Crystal & Symmetry & System & Theory & Remark & Calculated energy band gap [eV] & expt. \\
\hline
Nb3Al2 & P4/mbm & - & HISS & - & 0.0 & - \\
B$_{3}$N$_{2}$P & I$\bar{4}$m2, tetragonal & pressure: 3 GPa & HSE06 & - & 2.4 & - \\
Pb2SSeTe2 & C2 & - & PBEsol & - & 0.0 & - \\
InAlPAs & R3m & - & HSE06 & - & 2.0 & - \\
Li$_{3}$H$_{3}$N$_{2}$ & Pm, monoclinic & - & DD-r2SCANH & - & 4.9 & - \\
wurtzite CdSe & - & (10$\bar{1}$0) biaxial strain, ε$_{∥}$ = +1%, ε$_{⊥}$ = 0 & r2SCAN0 & - & 2.4 & unstrained CdSe (hexagonal, P63mc): band gap = 1.7 eV \\
SnGeSeTe & R3m & at 1.5 GPa & LDA & - & 0.3 & - \\
IrPtNi$_{2}$Si$_{2}$ & P4mm, tetragonal & - & PBEsol & - & 0.0 & - \\
MgB$_{2}$C$_{2}$ & Pnnm, orthorhombic & - & DSH & - & 2.4 & - \\
MgCuAgSiSe$_{4}$ & I$\bar{4}$, tetragonal & - & HSE06 & - & 1.8 & - \\
Sn$_{2}$STe & R$\bar{3}$m, rhombohedral & same cell size and shape as Pb$_{2}$STe & r²SCAN & doubtful: the gap is so narrow that the bands may be crossed or inverted & 0.1 & - \\
YGaO$_{2}$S & P4mm, tetragonal & same cell size and shape as YAlO$_{2}$S & DSH & - & 4.6 & - \\
ZnSn2 & C2/m & - & HSE06 & - & 0.0 & - \\
InAl$_{3}$N$_{3}$As & R3m, rhombohedral & (0001) biaxial strain, ε$_{∥}$ = +1.5%, ε$_{⊥}$ = 0 & r²SCAN & - & 0.0 & - \\
stannite Cu$_{2}$CdSnSe$_{4}$ & - & +4.5% uniaxial strain parallel to [001] & HSEsol & - & 0.6 & unstrained Cu2CdSnSe4 (tetragonal, I-42m): band gap = 0.89 eV \\
GaBAsSb & Pmm2 & at 3 GPa & r²SCAN & - & 0.0 & - \\